Calculations on Cs4Bi2O5 (#2) with r2SCAN+rVV10 yield a bulk modulus B_0 of 23 GPa.